A nitrogen–phosphorus defect pair (NP–PIn) in zinc blende InP (#216) (charge 0, C3v symmetry, local vibrational mode: the highest of 7 found about its light atoms, 2-fold degenerate) was studied in r²SCAN (remark: further local modes may be missing), where its harmonic wavenumber equals 589 cm-1, its harmonic wavenumber (64-site cell, one k-point) equals 579 cm-1 and its harmonic wavenumber (¹⁵N in place of ¹⁴N at the defect's N) equals 570 cm-1.
The band of the C-C stretch of CH bonded to two C and Hf (mixed with the bend of CH bonded to two C and Hf; C-C stretch of CH3 bonded to C; the highest in wavenumber of 3 such; 2 modes per cell) at the reacting site after the step O-H* + Hf(MeCp)2Me(OMe) → O-Hf(MeCp)2(OMe)* + CH4 on (101)-oriented alpha-cristobalite SiO2 with 4.9 Q3 Si-OH surface sites per nm² (1.6 nm² cell) was studied in r²SCAN+rVV10 (remark: such values missed their lab check in r2SCAN+rVV10; the product may have lower forms), where its harmonic wavenumber (intensity-weighted mean) equals 1526 cm-1 and its harmonic wavenumber with D in place of H equals 1485 cm-1.
A carbon–vacancy defect pair (CS–VW) in tungstenite (WS2) (#194) (2H polytype, at the measured lattice, charge -2, C1 symmetry, local vibrational mode: the highest of 4) was studied in GGA-PBEsol, where its harmonic wavenumber equals 765 cm-1.
Within rev-vdW-DF2, the band of the Mo-O stretch of O bonded to Mo and Ti (one mode per cell) at the reacting site after the step MoO2Cl2 → MoO2Cl* + Cl* on anatase TiO2(101), bare (1.2 nm² cell) (remark: such values missed their lab check in r2SCAN+rVV10; the product may have lower forms) is found to have a harmonic wavenumber of 855 cm-1.
Within r²SCAN+rVV10, the band of the symmetric Ir-O stretch of OH bonded to two Ir (one mode per cell) at the reacting site after the step Ru(EtCp)2 → C14H17Ru* + H* (Ru(EtCp)2 dissociates at a C-H bond of an ethyl's CH3) on Ir(111) surface with a (2×2) overlayer of O in fcc hollows at 0.25 ML coverage (1.0 nm² cell) (remark: such values missed their lab check in r2SCAN+rVV10; the product may have lower forms) is found to have a harmonic wavenumber of 423 cm-1 and a harmonic wavenumber with D in place of H of 416 cm-1.
Al on Ge's site next to Si on Ge's site in alpha-quartz GeO2 (P3121) (charge -1, C1 symmetry, local vibrational mode: the 10th highest of 11, in a phonon gap) was studied in r²SCAN (remark: its lab check passed, but had no case like this), where its harmonic wavenumber equals 374 cm-1 and its harmonic wavenumber (³⁰Si in place of ²⁸Si at the defect's Si) equals 373 cm-1.
The band of the rock of GeH3 bonded to Ge (4 modes per cell) at the reacting site after the step Ge2H6(g) → GeH3* + GeH3* (at the two atoms of one dimer (bare Ge and bare Ge)) on otherwise H-terminated Ge(001)-2×1 (2.6 nm² cell) was studied in rev-vdW-DF2 (remark: the product may have lower forms), where its harmonic wavenumber (intensity-weighted mean) equals 430 cm-1.
The band of the bend of SiH bonded to three Si (4 modes per cell) beside the reacting site before the step SiH2Cl2(g) → SiH2Cl* + Cl* (at two bonded surface atoms (bare Ge and bare Ge)) on otherwise hydrogen-covered silicon (110) face (1.3 nm² cell) was studied in r²SCAN+rVV10, where its harmonic wavenumber (intensity-weighted mean) equals 626 cm-1 and its harmonic wavenumber with D in place of H equals 468 cm-1.
A beryllium–fluorine defect pair (BeGa–FO) in monoclinic Ga2O3 (charge 0, at a 4-fold site of Ga and a 3-fold site of O, Cs symmetry, local vibrational mode: the 2nd highest of 2) was studied in PBEsol at r²SCAN's lattice (remark: its lab check passed, but had no case like this; may lie within the host's longitudinal optical band), where its harmonic wavenumber equals 830 cm-1.
The band of the bend of OH bonded to two Al (mixed with the wag of CH2 bonded to C and Ru; the 2nd highest in wavenumber of 3 such; one mode per cell) at the reacting site after the step Ru(dmbd)(CO)3 → Ru(dmbd)(CO)2* + CO (dmbd = 2,3-dimethylbutadiene) on OH-terminated α-Al2O3(0001) with 15.3 bridging OH nm⁻² (1.4 nm² cell) was studied in r²SCAN+rVV10 (remark: such values missed their lab check in r2SCAN+rVV10; the product may have lower forms), where its harmonic wavenumber equals 849 cm-1 and its harmonic wavenumber with D in place of H equals 661 cm-1.
The band of the C-H stretch of CH3 bonded to Ru and Si (the lower in wavenumber of 2 such; 2 modes per cell) at the reacting site before the step SiMe3* → SiMe2* + Me* (earlier: SiMe3(NMe2) dissociates at its bond to NMe2) on clean (0001) surface of ruthenium (1.0 nm² cell) was studied in rev-vdW-DF2 (remark: such values missed their lab check in r2SCAN+rVV10), where its harmonic wavenumber (intensity-weighted mean) equals 2536 cm-1.
Within rev-vdW-DF2, the band of the rock of CH3 bonded to Si (the higher in wavenumber of 2 such; 3 modes per cell) at the reacting site after the step SiMe3(NMe2) → SiMe3* + NMe2* on clean (100) surface of copper (1.0 nm² cell) (remark: such values missed their lab check in r2SCAN+rVV10; the product may have lower forms) is found to have a harmonic wavenumber (intensity-weighted mean) of 809 cm-1.